DFT results

SnGe3 (P2/m), (100) facet, H-capped slab of thickness 13.6 Å by r²SCAN -> slab thickness between the outermost non-H nuclei 11.20 Å, minimum interatomic distance excluding H atoms 2.448 Å
CuBiS2 (Fdd2), (100) facet, 3.8 Å thick layer by MACE-MPA-0 (machine-learned potential) -> γ_surf 0.1 J m-2